Calculated properties

HSE06+rVV10 on r²SCAN+rVV10 geometries run on single Ga atom on freestanding 1T-TiS₂ monolayer with one S vacancy in the top S layer (remark: not checked against measurements) finished: permeation barrier through the sheet from the upper side, relative to the adsorption site where the atom lands = 2.46 eV, activation energy for passing through the sheet from below, starting from the landing site = 2.44 eV
RPBE//r²SCAN+rVV10 run on α-cristobalite SiO2(101) with 4.9 single silanols per nm², etch step (*O)Si(OH)3 + H2O(g) + NH3(g) → *OH + NH3(g) + Si(OH)4(g) (H2O breaking the last Si-O back bond, with NH3 as the proton's relay; once the site has reacted with 2 H2O), 1.63 nm² cell (remark: not checked against measurements) finished: total adsorption energy of the two co-adsorbed reactants (negative for exothermic adsorption) = -0.65 eV, overall reaction energy (isolated reactants to isolated products) = -0.16 eV, energy of reaction from infinitely separated reactants to surface-bound products prior to desorption = -0.29 eV, E_des (both gaseous products together) = 0.13 eV
BEEF-vdW on rev-vdW-DF2 geometries run on adsorbate-free Mo(110) surface, ordered monolayer of the amine C8H19N (R-NH2 → RNH2*, R = octyl) (remark: not checked against measurements; a small difference, which magnifies errors) finished: energy change per molecule added on taking the packing density from 3.58 to 4.09 per nm² (negative if energy is released) = -0.2 eV, energy change per molecule added on taking the packing density from 4.09 to 4.77 per nm² (negative if energy is released) = -1.8 eV
PBE0-D3(BJ)/SMD//B3LYP-D4 with no outer waters and a literature proton hydration energy run on the aqueous equilibrium [Ru(C3H3O4)(H2O)4]²⁺ ⇌ [Ru(C3H2O4)(H2O)4]⁺ + H⁺, ligand, in any protonation state: malonate (remark: the same calculation in ωB97M-V/SMD missed its lab check; the method's mean absolute error on like measurements is 4.1 log units) finished: pK_a at 25 °C = -3.3
HSE06 on r²SCAN+rVV10 geometries run on AbA-BaB-AbA-stacked MoSe₂/WSe₂/WSe₂ heterotrilayer (bottom layer first), sites labeled bottom to top, uppercase for anions and lowercase for cations, strained to the same lattice parameter (remark: not checked against measurements) finished: calculated bandgap = 1.54 eV
r²SCAN-D4/SMD//B3LYP-D4 run on the aqueous cleavage of the Si-O bond of Si(OSiH3)2Cl-OSiH3 (a cluster model of SiO2) by HF2⁻, 3 further explicit waters, etchant at 1 mol/L, associative path (remark: this method missed its lab check; in ωB97M-V/SMD it lies below a neighboring minimum, so is no barrier from that side) finished: Gibbs free energy change from the isolated reactants to the second transition state (hydrogen transfer) at 25 °C = 25.8 kJ mol⁻¹
r²SCAN+rVV10//rev-vdW-DF2 run on reaction CH3C(CH3)CHC(CH3)CH3* → Hdmpd* + H* on Ru(0001), Hdmpd: 2,4-dimethyl-1,3-pentadiene (remark: not checked against measurements) finished: reaction energy at infinite separation of the adsorbed species = -0.61 eV
r²SCAN + a wind-force scattering model run on yttrium monosilicide [Cmcm], migration of a lattice Si atom into a neighboring V_Si site, jump vector (0, -0.15, -0.5) in fractional coordinates, jump length 2.5 Å (remark: this method missed its lab check; not relaxed in its magnetic state; its sign is often wrong in transition metals) finished: electron-wind parameter K = ρZ_wind for I ∥ jump vector, counted negative when the wind drives the atom along the electron flow = 30 μΩ·cm, wind effective valence–resistivity product K for current parallel to b (negative for momentum transfer that pushes the atom along the electron flow) = -24 μΩ·cm, electromigration wind coefficient K, ρ × Z*_wind, with j ∥ c (negative = force in the direction of electron flow) = 67 μΩ·cm
harmonic transition-state theory on rev-vdW-DF2 run on Ti(CH₃CH(CH₂)CH₃)Cl₃(ad) → TiCl₃(ad) + CH₃CH(CH₂)CH₃(ad) on Al₃Ti(110) (Al-terminated) (remark: this method missed its lab check on barriers) finished: log10(kf/s⁻¹) at 200 °C = 7.9, log10(kf/s⁻¹) at 300 °C = 9.0, log10(kf/s⁻¹) at 400 °C = 9.7, lg(k_rev/s⁻¹) at 300 °C, site-normalised, unit coverages = 9.9
ωB97X-D3(BJ) run on intermediate of the gas-phase silylation Ir(Me-amd)(CO)2 + SiH4 → Ir(SiH3)(CO)2 + HMe-amd, singlet, whose only reacting bonds are the old Ir-N and the new Ir-Si; HMe-amd: N,N'-dimethylacetamidine, Me-amd: N,N'-dimethylacetamidinate finished: distance between the Ir and N atoms whose bond is broken in the reaction = 2.10 Å, Mayer bond order of the reaction's scissile Ir–N bond = 0.85, distance between the H and Si atoms whose bond is broken in the reaction = 2.79 Å, Mayer bond order of the reaction's scissile H–Si bond = 0.06, Ir–Si separation for the bond created by the reaction = 2.40 Å, MBO(Ir–Si) for the bond formed during the reaction = 0.84
binary-encounter-Bethe (BEB) theory on Hartree-Fock orbitals with an ωB97M-V threshold run on gaseous Mo(allyl)(CO), name: (allyl)(carbonyl)molybdenum (remark: not checked against measurements; Hartree-Fock's electronic state may differ from DFT's; a ground state's spin is unsure) finished: total ionization cross section at an incident electron energy of 50 eV = 15.6 Å², total ionization cross section at an incident electron energy of 70 eV = 16.4 Å², total ionization cross section at an incident electron energy of 100 eV = 16.0 Å², total ionization cross section at an incident electron energy of 200 eV = 12.8 Å², total ionization cross section at an incident electron energy of 500 eV = 7.55 Å², total ionization cross section at an incident electron energy of 1000 eV = 4.59 Å²
r²SCAN + Boltzmann transport run on TaPd₂ [Immm] (remark: this method missed its lab check; the phonons aren't converged) finished: ρph along the a axis at 673 K = 29.8 μΩ·cm, electron-phonon resistivity at 673 K along [010] = 27.3 μΩ·cm, ρph along the c axis at 673 K = 68.3 μΩ·cm, phonon-limited electrical resistivity at 673 K, averaged over directions = 35.4 μΩ·cm
transition-state theory on optB88-vdW//r²SCAN+rVV10 run on amorphous TiO₂ with 4.1×10¹⁴ OH/cm², reaction C2H5O* + H2O → EtOH + OH* at a full inhibitor layer of ethanol (bound by EtOH + OH* → C2H5O* + H2O; 4.1 per nm²), 10 Pa gas pressure, 1.46 nm² cell (remark: r2SCAN+rVV10 missed its lab check on layers' densities and losses; one patch of a glass that a learned potential made; the loss may only thin the layer) finished: log10 of the site-normalized net reaction rate in s⁻¹ at 150 °C, with competing channels neglected = -0.3, log10 of the site-normalized net reaction rate in s⁻¹ at 250 °C, with competing channels neglected = 0.2, log10 of the site-normalized net reaction rate in s⁻¹ at 350 °C, with competing channels neglected = 0.3, log10 of the site-normalized net reaction rate in s⁻¹ at 450 °C, with competing channels neglected = 0.4
r²SCAN+rVV10//rev-vdW-DF2 run on surface reaction Mo(OH)Cl₄_ads + H_ads → MoCl₄_ads + H₂O_ads on Si-terminated tetragonal MoSi₂(112) (remark: the same calculation in rev-vdW-DF2 missed its lab check; the surface itself rearranges; the saddle is only one stage's, and another may be higher; DFT didn't follow the whole path) finished: activation energy relative to the separately adsorbed reactants = 1.78 eV
r²SCAN+rVV10 run on t-Hf₀.₅Zr₀.₅O₂ (space group P42/nmc) with uncompensated vacancies on 3.12% of the O sublattice, lattice-matched to the polar phase's (111) plane under 0% biaxial strain, own minimum-energy orientation, cation disorder from a single Hf₁₆Zr₁₆O₆₂ SQS finished: cell volume divided by the number of cation sites = 33.15 Å^3, mean in-plane stress (tensile positive) = 0.0 GPa
r²SCAN-D4//ωB97X-D3(BJ) run on F-loss channel forming Co(CO)⁻ in DEA to gaseous CoF(CO) (remark: not checked against measurements) finished: thermochemical threshold at 0 K = 4.57 eV
r²SCAN+rVV10 run on bilayer of H-MoSTe (S-Mo-Te from the bottom) on MoSe2 in AbA AbA stacking, sites labeled bottom to top, uppercase for anions and lowercase for cations, strained to the same lattice parameter (remark: not checked against measurements) finished: stacking energy relative to AbA BcB = 82.57 meV per unit cell, d_int (distance between the layers' facing atomic planes) = 3.757 Å, potential step (top vacuum minus bottom vacuum) = 1457.8 mV
HISS + transition-state theory with a kT/h prefactor run on V_O defect in the interface region of a-HfO₂ on a-In₂O₃, 0.6 Å into the amorphous In2O3 from interface 1, total charge +2, reaction: H in the O vacancy + H on a nearby anion → the vacancy + H2 (remark: one path at one site in one model; the reactants have a lower arrangement; not checked against measurements) finished: log₁₀ of the forward reaction rate (s⁻¹) including zero-point energy at 125 °C = 3.2, log₁₀ of the forward reaction rate (s⁻¹) including zero-point energy at 400 °C = 7.4
rev-vdW-DF2 run on the reaction Al(C2H5)2Cl* → Al(C2H5)2* + Cl* on Al/Ni-terminated NiAl(110) (remark: this method puts whole depositions too far uphill) finished: reaction energy at infinite separation of the adsorbed species = 0.17 eV
HSE06 on r²SCAN+rVV10 geometries run on antipolar Pbca phase of HfO₂ with Y and Ta substituted on 6.25% and 6.25% of the cation sites, respectively, fully relaxed Hf₂₈Y₂Ta₂O₆₄ supercell, one special quasi-random structure (remark: not checked against measurements) finished: total energy relative to the ferroelectric orthorhombic phase (Pca21) = -12.7 meV per formula unit
HSE06-D3(BJ)//r²SCAN+rVV10 run on H-terminated Si(001)-(2×1) apart from the reaction site, with one Ga atom in the nearest equivalent top-layer site not bonded to the reaction site, reaction Ge2H6(g) → GeH3* + GeH3* (dissociative adsorption) at the two atoms of one dimer (bare Si and bare Si), Ga site unoccupied by H, 2.36 nm² periodic cell (remark: not checked against measurements) finished: pre-reaction adsorption energy, negative when bound = -0.85 eV, overall reaction energy, from the separated reactants to the product = -2.91 eV
binary-encounter-Bethe (BEB) theory on Hartree-Fock orbitals with an ωB97M-V threshold run on gaseous GaCl2(dmp), name: dichloro(3-dimethylaminopropyl)gallium (remark: not checked against measurements) finished: total ionization cross section at an incident electron energy of 70 eV = 23.2 Å², total ionization cross section at an incident electron energy of 100 eV = 22.7 Å², total ionization cross section at an incident electron energy of 200 eV = 18.2 Å², total ionization cross section at an incident electron energy of 500 eV = 10.8 Å², total ionization cross section at an incident electron energy of 1000 eV = 6.65 Å²
HSE run on V_O with added F near the a-Al₂O₃/a-InGaZn₄O₇ interface, 0.7 Å deep in a-Al₂O₃, measured from interface 1 (remark: one site in one model; includes a wider rearrangement of the stack; not checked against measurements) finished: binding energy Eb referenced to an isolated F atom, positive for a bound state, with the defect charge unchanged at +1 = 6.73 eV
HSE06 on r²SCAN geometries run on an extra Cu atom in organosilicate glass (SiCOH) with one methyl group to each Si, charge 0, mean over cells (remark: not checked against measurements; the glass is a bond-switching model; charge or spin leaves the guest in some cells; a lower path may be missing) finished: energy barrier to migrate 10 Å from the most stable site = 1.50 eV
r²SCAN+rVV10 run on freestanding HfO₂ membrane with (1̄01) faces and 8 cation layers, derived from the monoclinic P21/c polymorph, 3 added O (peroxo) per side per 35 Å² cell (remark: not checked against measurements) finished: average bond distance in metal layer 1 counting inward from the surface (mean of top and bottom) = 2.137 Å, average bond distance in metal layer 2 counting inward from the surface (mean of top and bottom) = 2.135 Å, average bond distance in metal layer 3 counting inward from the surface (mean of top and bottom) = 2.124 Å, average bond distance in metal layer 4 counting inward from the surface (mean of top and bottom) = 2.125 Å
B2GP-PLYP-D3(BJ)//ωB97X-D3(BJ) run on gas-phase dissociation GaH2(NHtBu) → GaH(NHtBu) + H (remark: not checked against measurements) finished: BDE at 0 K = 3.39 eV
LAK on r²SCAN geometries run on InGaZnO₄ in a low-density amorphous state at 5.53 g/cm³, O atom (bonded to 1 Ga and 3 Zn; 4.00 Å from the defect) at an O vacancy holding two H (charge 0; as two H on metals; the missing O was bonded to 2 In and 1 Zn; nearest metals In at 2.0 Å, Zn at 2.1 Å, In at 2.1 Å, Zn at 3.6 Å and Zn at 3.6 Å) (remark: such values missed their lab check; a learned potential made the glass) finished: ¹⁷O quadrupole coupling C_Q (eQV_zz/h) = 2.60 MHz
RPBE//rev-vdW-DF2 run on the reaction CH3NH2* → CH2NH2* + H* on Sc/Si-terminated ScSi(010) (axes c < a < b) (remark: not checked against measurements; the program warned about an electronic state) finished: reaction energy at infinite separation of the adsorbed species = 0.19 eV
RPBE//r²SCAN+rVV10 run on initially bare Si0.5Ge0.5(100), with buckled dimers (p(2×2)), after adsorbing 16.3 F per nm², removal of one surface atom as SiF3(g), 1.23 nm² cell (remark: not checked against measurements; a rebuilt layer, which a real surface needn't reach; an upper bound; one random arrangement of the alloy) finished: ΔE_rem (minimum over sites found, any ligands supplied by the surface) = 2.07 eV
r²SCAN-D4//ωB97X-D3(BJ) run on H atom loss from gaseous CHBr₃ to form CBr₃ (remark: not checked against measurements) finished: BDE at 0 K = 3.72 eV
r²SCAN-D4//PBE0-D3(BJ) run on gas-phase reaction WI3 → WI2 + I (remark: not checked against measurements) finished: ΔH_298K of reaction = 295.1 kJ mol⁻¹
transition-state theory on ωB97M-V//r²SCAN+rVV10 with a CCSD(T) cluster correction run on H-terminated Si(001)-(2×1) except at the reaction site, reaction SiH2Cl* + H* → SiH2* + HCl(g) (elimination from an adsorbed fragment; the group's Cl leaves with the other site's H, and its Si atom bonds to that site) at the two atoms of one dimer (Si-SiH2Cl and Si-H), surface cell area 2.36 nm² (remark: not checked against measurements) finished: base-10 logarithm of the rate constant (s⁻¹) at 400 °C, with the start of the path as the reference state = -8.9, base-10 logarithm of the rate constant (s⁻¹) at 600 °C, with the start of the path as the reference state = -3.9, base-10 logarithm of the rate constant (s⁻¹) at 800 °C, with the start of the path as the reference state = -0.7, base-10 logarithm of the rate constant (s⁻¹) at 1000 °C, with the start of the path as the reference state = 1.5